DFT results

| compound | system | method | remark | result |
|---|---|---|---|---|
| a-SiO₂ (4.1 OH/nm²) | reaction [C2H3O2]* + Ru(acac)2(CO)2 → [C2H3O2]Ru(acac)2(CO)* + CO (Ru(acac)2(CO)2 = bis(acetylacetonato)dicarbonylruthenium) at a full inhibitor layer of acetic acid (bound by AcOH + OH* → C2H3O2* + H2O; 3.4 per nm²), less one molecule per cell,, surface cell area 1.45 nm² | ωB97M-V//r²SCAN+rVV10 | not checked against measurements; one patch of a glass that a learned potential made; the slab has a lower form | final-state energy with products adsorbed, relative to reactants at infinite separation -0.14 eV |
| ring opening of adsorbed cyclo[C(CH₃)(O)CHCHCHCH] to CH₃C(O)CHCHCHCH* on Ir(111) | - | RPBE//rev-vdW-DF2 | not checked against measurements | reaction energy for separately adsorbed reactants and products -0.18 eV |